DFT results

Q: What does ωB97X-D3(BJ) give for the product complex of the gas-phase ligand exchange SnH3(CH3) + AlH3 → SnH4 + AlH2(CH3) (singlet)?
A: The Al-C distance (bond that the reaction forms) is 1.96 Å and the Al-C Mayer bond order (bond that the reaction forms) is 1.07.

Q: What does ωB97X-D3(BJ) give for the homogeneous gas-phase protolytic reaction between AlH(CH3)I and HI producing AlHI2 and CH4?
A: The Al-C distance (reacting bond in the first reactant) is 1.94 Å, the Al-C Mayer bond order (reacting bond in the first reactant) is 1.11, the Hirshfeld charge on the Al in the first reactant is 0.49 e, the H-I distance (reacting bond in the second reactant) is 1.61 Å and the H-I Mayer bond order (reacting bond in the second reactant) is 0.99.

Task: estimate the ωB97X-D3(BJ) result for the AlH(CH3)2···CH3SH precursor complex on the gas-phase protolysis pathway to AlH(CH3S)(CH3) + CH4 (singlet).
Answer: Al-C distance (bond that the reaction breaks) 1.97 Å, Al-C Mayer bond order (bond that the reaction breaks) 1.04, H-S distance (bond that the reaction breaks) 1.34 Å, H-S Mayer bond order (bond that the reaction breaks) 0.95, Al-S distance (bond that the reaction forms) 2.50 Å and Al-S Mayer bond order (bond that the reaction forms) 0.44

Q: What does ωB97X-D3(BJ) give for the Al(CH3)2(NH2)···NH3 precursor complex on the gas-phase protolysis pathway to Al(CH3)(NH2)2 + CH4 (singlet)?
A: The Al-C distance (bond that the reaction breaks) is 1.97 Å, the Al-C Mayer bond order (bond that the reaction breaks) is 1.05, the H-N distance (bond that the reaction breaks) is 1.02 Å, the H-N Mayer bond order (bond that the reaction breaks) is 0.97, the Al-N distance (bond that the reaction forms) is 2.08 Å and the Al-N Mayer bond order (bond that the reaction forms) is 0.47.